Simulation summary

Within r2SCAN, the (100) surface of sodium hydride (NaH) [Fm-3m, cubic] (outermost layer NaH, subsurface NaH) is found to have a height of occupied surface states above the valence-band maximum (VBM) of 0.18 eV and a mean of the two principal surface stresses (tension positive) of 0.5 N/m.
Within r2SCAN+U, the melilite-type Sr2MnGe2O7 (110) surface (outermost layer a half-occupied layer of Mn, subsurface 2 O) is found to have a height of occupied surface states above the valence-band maximum (VBM) of 0.40 eV and a mean of the two principal surface stresses (tension positive) of 0.8 N/m.
The (116) surface of Ca2YW2O8(AsO4) [I41/a, tetragonal] (outermost layer O, subsurface O, O and O) was studied in r2SCAN, where its height of occupied surface states above the valence-band maximum (VBM) equals 0.46 eV and its mean of the two principal surface stresses (tension positive) equals 1.6 N/m.
The (101) surface of Sr2Bi2O5 [P21/m] (ending in Bi over O (out of SrO), 2 O, Bi, Sr (out of SrO), Sr and 2 O) was studied in r2SCAN, where its height of occupied surface states above the valence-band maximum (VBM) equals 0.46 eV and its mean of the two principal surface stresses (tension positive) equals 0.1 N/m.
Within r2SCAN+rVV10, the Ba2YGaTe5 (010) surface [Cmc21, orthorhombic] (outermost layer a half-occupied layer of Te, subsurface Te) is found to have a height of occupied surface states above the valence-band maximum (VBM) of 0.59 eV and a mean of the two principal surface stresses (tension positive) of 0.0 N/m.
the BaHf2O5 (010) surface [C2/m, monoclinic] (outermost layer BaHf2O5, subsurface BaHf2O5) was studied in r2SCAN, where its height of occupied surface states above the valence-band maximum (VBM) equals 0.45 eV and its mean of the two principal surface stresses (tension positive) equals 1.7 N/m.
the stillwellite-type barium borophosphate (10-10) surface (outermost layer a half-occupied layer of O, subsurface a half-occupied layer of O and BaP) was studied in r2SCAN, where its height of occupied surface states above the valence-band maximum (VBM) equals 0.44 eV, its lowest empty surface level below the bottom of the conduction band equals 0.38 eV and its mean of the two principal surface stresses (tension positive) equals 1.0 N/m.
Within r2SCAN+rVV10, the TlNdP2S7 (010) surface [P21/c, monoclinic] (outermost layer S, subsurface TlS) (remark: 4f levels left out) is found to have a height of occupied surface states above the valence-band maximum (VBM) of 0.25 eV and a mean of the two principal surface stresses (tension positive) of 0.0 N/m.
the Mg3Fe4V6O24 (021) surface [P-1, triclinic] (outermost layer a half-occupied layer of O, subsurface O, O, O, O, a half-occupied layer of O and O) was studied in r2SCAN+U, where its height of occupied surface states above the valence-band maximum (VBM) equals 0.37 eV and its mean of the two principal surface stresses (tension positive) equals 1.3 N/m.
the Ba2AlSbO6 (100) surface [Fm-3m, cubic] (outermost layer a half-occupied layer of Ba2O2, subsurface AlSbO4) was studied in r2SCAN, where its height of occupied surface states above the valence-band maximum (VBM) equals 0.68 eV and its mean of the two principal surface stresses (tension positive) equals 3.5 N/m.
Within r2SCAN, the (10-1) surface of Sr2GdRuO6 [P21/c] (ending in O over O and O) is found to have a height of occupied surface states above the valence-band maximum (VBM) of 0.14 eV and a mean of the two principal surface stresses (tension positive) of 0.9 N/m.
Within r2SCAN+U, the ScMoO4 (011) surface [Pbcn, orthorhombic] (outermost layer O, subsurface O and 2 O) is found to have a height of occupied surface states above the valence-band maximum (VBM) of 0.45 eV and a mean of the two principal surface stresses (tension positive) of -0.6 N/m.
The (111) surface of lanthanum zirconate (La2Zr2O7) [C2/m, monoclinic] (outermost layer O, subsurface O and La) was studied in r2SCAN, where its height of occupied surface states above the valence-band maximum (VBM) equals 0.12 eV, its lowest empty surface level below the bottom of the conduction band equals 0.17 eV and its mean of the two principal surface stresses (tension positive) equals 0.1 N/m.
The (110) surface of magnesium silicon phosphide (MgSiP2) [Pna21, orthorhombic] (outermost layer MgP, subsurface Mg) was studied in r2SCAN, where its height of occupied surface states above the valence-band maximum (VBM) equals 0.81 eV, its lowest empty surface level below the bottom of the conduction band equals 0.52 eV and its mean of the two principal surface stresses (tension positive) equals 0.4 N/m.
The (110) surface of yttrium dititanate (Y2Ti2O7) [C2/m, monoclinic] (outermost layer O, subsurface O and Y) was studied in r2SCAN, where its height of occupied surface states above the valence-band maximum (VBM) equals 0.32 eV and its mean of the two principal surface stresses (tension positive) equals 1.6 N/m.
Within r2SCAN, the (11-1) surface of Mg2ZrO4 [C2/m] (ending in O over O and Mg) is found to have a height of occupied surface states above the valence-band maximum (VBM) of 0.30 eV, a lowest empty surface level below the bottom of the conduction band of 0.11 eV and a mean of the two principal surface stresses (tension positive) of 1.2 N/m.
Within r2SCAN+rVV10, the (021) surface of Sc2Te5O13 [P-1] (ending in 2 O over Sc2Te3O7) is found to have a height of occupied surface states above the valence-band maximum (VBM) of 0.25 eV and a mean of the two principal surface stresses (tension positive) of -0.6 N/m.
Within r2SCAN, the (100) surface of Ta2MoO6 [C2/m] (ending in Mo over O) is found to have a height of occupied surface states above the valence-band maximum (VBM) of 0.19 eV and a mean of the two principal surface stresses (tension positive) of -3.6 N/m.
Within r2SCAN, the (110) surface of holmium stannate (Ho2Sn2O7) [Fd-3m, cubic] (outermost layer a half-occupied layer of O, subsurface a half-occupied layer of HoSn, a half-occupied layer of O and HoSnO3) (remark: 4f levels left out) is found to have a height of occupied surface states above the valence-band maximum (VBM) of 0.33 eV, a lowest empty surface level below the bottom of the conduction band of 0.65 eV and a mean of the two principal surface stresses (tension positive) of 2.1 N/m.
Within r2SCAN+U, the rhombohedral ferric sulfate (01-12) surface (outermost layer a half-occupied layer of O, subsurface O) is found to have a height of occupied surface states above the valence-band maximum (VBM) of 0.40 eV and a mean of the two principal surface stresses (tension positive) of 0.6 N/m.
Within r2SCAN+U, the double perovskite Sr2NiTeO6 (001) surface [C2/m, monoclinic] (outermost layer a half-occupied layer of Ni, subsurface O) is found to have a height of occupied surface states above the valence-band maximum (VBM) of 0.12 eV, a lowest empty surface level below the bottom of the conduction band of 0.26 eV and a mean of the two principal surface stresses (tension positive) of -1.1 N/m.
The (10-10) surface of 2H-CuAlO2 [P63/mmc] (ending in CuO2 over 2 Al) was studied in r2SCAN, where its height of occupied surface states above the valence-band maximum (VBM) equals 0.44 eV and its mean of the two principal surface stresses (tension positive) equals 2.0 N/m.
Within r2SCAN, the Wadsley–Roth Nb9VO25 (100) surface (outermost layer O, subsurface Nb (out of NbO), O (out of NbO2), a half-occupied layer of O, NbO (out of NbO2), O (out of NbO) and O) is found to have a height of occupied surface states above the valence-band maximum (VBM) of 0.46 eV and a mean of the two principal surface stresses (tension positive) of 2.0 N/m.
Within r2SCAN, the OI-hafnium oxide (001) surface (outermost layer O, subsurface O and Hf) is found to have a height of occupied surface states above the valence-band maximum (VBM) of 0.68 eV and a mean of the two principal surface stresses (tension positive) of 0.2 N/m.